compound	space group	case	method	remark	maximum zone-center phonon frequency (no LO-TO splitting) [cm-1]
Ca1 Cu2 Ge1 Te4	I-42m, #121	-0.8% biaxial strain in the (100) plane	GGA-PBEsol	without LO-TO splitting	225